| formula | system | theory | remark | result |
|---|---|---|---|---|
| aqueous cleavage of the Ge-Ge bond of Ge(OH)2-Ge on an edge of a ten-atom cage cut from germanium and capped with H, as on a (100) face (a cluster model of germanium) by F⁻ | associative attack at 1 molar etchant, with 3 more water molecules included explicitly | ωB97M-V/SMD//B3LYP-D4 | this method missed its lab check | G(reactant complex) − G(separated reactants) at 25 °C 21.5 kJ mol⁻¹; activation free energy from the separated reactants to the first transition state (Ge–F bond formation) at 25 °C 69.5 kJ mol⁻¹; Gibbs free energy at 25 °C of adduct intermediate Int1 referenced to the infinitely separated reactants 40.7 kJ mol⁻¹; ΔG(TS2, Ge–Ge cleavage) vs. separated reactants at 25 °C 95.2 kJ mol⁻¹; ΔG of the second intermediate vs. separated reactants (bond broken, new group bound to the center, 25 °C) 90.9 kJ mol⁻¹; ΔG(separated reactants → H-transfer TS3) at 25 °C 122.5 kJ mol⁻¹ |
| the aqueous cleavage of the Sn-O bond of Sn(OH)F2-OSn(OH)3 (a cluster model of SnO2) by H2O2 (keeping its O-O bond) | 3 further explicit waters, etchant at 1 mol/L, a path on which the metal first binds the new group | ωB97M-V/SMD//B3LYP-D4 | this method missed its lab check; includes the metal's uptake of water; the metal may hold too few waters; forms with a further bridge, which can be much lower, were left out | G(reactant complex) − G(separated reactants) at 25 °C -121.4 kJ mol⁻¹; activation free energy from the separated reactants to the first transition state (Sn–O bond formation) at 25 °C -93.5 kJ mol⁻¹; Gibbs energy with respect to the infinitely separated reactants of the intermediate with the bond intact and a new group other than water coordinated to the metal at 25 °C -132.6 kJ mol⁻¹; G_rel of the product complex (25 °C, reference: infinitely separated reactants) -99.0 kJ mol⁻¹ |
| the aqueous cleavage of the Si-F bond of Si(SiH3)3-F (a cluster model of silicon after a halogen's etch) by acid hydrolysis with H3O⁺ | 6 further explicit waters, etchant at 1 mol/L, direct path with no adduct | PBE0-D3(BJ)/SMD//B3LYP-D4 | this method missed its lab check; probably too high, as the hydronium must stay beside the bond | G(reactant complex) − G(separated reactants) at 25 °C 37.9 kJ mol⁻¹; Gibbs free energy of the transition state (Si–O formation, Si–F cleavage, 2 H transfers) relative to the separated reactants at 25 °C 62.2 kJ mol⁻¹; G_rel of the product complex (25 °C, reference: infinitely separated reactants) 36.6 kJ mol⁻¹ |
| aqueous-phase oxidative attack of H2O2 on the Ge–Ge bond of a Ge(OH)2F-GeH3 cluster representing germanium | 3 extra explicit H2O, [etchant] = 1 M, multistep oxidation pathway | r2SCAN-D4/SMD//B3LYP-D4 | this method missed its lab check | G(reactant complex) − G(separated reactants) at 25 °C 16.8 kJ mol⁻¹; G(adduct intermediate) − G(separated reactants) at 25 °C 31.2 kJ mol⁻¹; ΔG(TS2) vs. separated reactants (Ge–O formation, Ge–Ge and O–O scission, H transfer, 25 °C) 59.7 kJ mol⁻¹; G_rel of the product complex (25 °C, reference: infinitely separated reactants) -341.2 kJ mol⁻¹ |
| aqueous Si(OSiH3)F2-OSiH3 + HF2⁻ reaction (Si–O cleavage, SiO2 cluster model) | associative attack at 1 molar etchant, with 4 more water molecules included explicitly | ωB97M-V/C-PCM//B3LYP-D4 | this method missed its lab check | G(reactant complex) − G(separated reactants) at 25 °C 33.6 kJ mol⁻¹; Gibbs free energy at 25 °C of adduct intermediate Int1 referenced to the infinitely separated reactants -0.8 kJ mol⁻¹; ΔG‡ of TS2 (Si–F bond making with H transfer, 25 °C) measured from the separated reactants 31.3 kJ mol⁻¹; relative Gibbs energy of the adduct INT2 (25 °C, separated reactants as zero) 1.8 kJ mol⁻¹; free energy of adduct intermediate IM3 with respect to the isolated reactants at 25 °C -8.0 kJ mol⁻¹; ΔG(TS4) vs. separated reactants (Si–O cleavage, 25 °C) 10.4 kJ mol⁻¹ |
| the aqueous cleavage of the Hf-O bond of Hf(OH)3-OY(OH)2(H2O) (a cluster model of doped or mixed HfO2) by H3PO4 | 3 further explicit waters, etchant at 1 mol/L, a path on which the metal first binds the new group | r2SCAN-D4/SMD//B3LYP-D4 | this method missed its lab check; includes the metal's uptake of water; the metal may hold too few waters; forms with a further bridge, which can be much lower, were left out | G(reactant complex) − G(separated reactants) at 25 °C -151.3 kJ mol⁻¹; activation free energy from the separated reactants to the first transition state (Hf–O bond formation) at 25 °C -126.0 kJ mol⁻¹; G(first intermediate) − G(separated reactants) at 25 °C (intermediate with the bond intact and a new non-water group on the metal) -182.0 kJ mol⁻¹; Gibbs energy of the 2nd intermediate with respect to the infinitely separated reactants at 25 °C (bond retained, new group other than water coordinated to the metal) -160.3 kJ mol⁻¹; ΔG(separated reactants → Hf-O cleavage TS3) at 25 °C -146.9 kJ mol⁻¹; G_rel of the product complex (25 °C, reference: infinitely separated reactants) -157.2 kJ mol⁻¹ |
| the aqueous oxidation of the Si-Ge bond of Si(OH)3-GeH3 (a cluster model of SiGe) by H2O2 with HF | 3 further explicit waters, etchant at 1 mol/L, its parts already together, multistep oxidation | PBE0-D3(BJ)/SMD//B3LYP-D4 | this method missed its lab check | G(reactant complex) − G(separated reactants) at 25 °C 6.4 kJ mol⁻¹; G(adduct intermediate) − G(separated reactants) at 25 °C 62.3 kJ mol⁻¹; ΔG of the second saddle point relative to separated reactants, Ge-O bond formation, Si-Ge and O-O bond rupture, 3 H transfers, 25 °C 80.0 kJ mol⁻¹; G_rel of the product complex (25 °C, reference: infinitely separated reactants) -463.7 kJ mol⁻¹ |
| the aqueous cleavage of the Si-O bond of Si(OH)2F-OSi(OH)3 (a cluster model of SiO2) by water (helped by HF) | 3 further explicit waters, etchant at 1 mol/L, associative path | r2SCAN-D4/SMD//B3LYP-D4 | this method missed its lab check | G(reactant complex) − G(separated reactants) at 25 °C -0.4 kJ mol⁻¹; relative Gibbs energy of TS1 (Si-O bond forming and H transfer, 25 °C, separated reactants taken as zero) 46.1 kJ mol⁻¹; Gibbs free energy at 25 °C of adduct intermediate Int1 referenced to the infinitely separated reactants 34.3 kJ mol⁻¹; free energy of the hydrogen-transfer transition state TS2 with respect to the isolated reactants at 25 °C 46.1 kJ mol⁻¹; relative Gibbs energy of the adduct INT2 (25 °C, separated reactants as zero) 44.6 kJ mol⁻¹; ΔG(separated reactants → Si-O cleavage TS3) at 25 °C 48.6 kJ mol⁻¹ |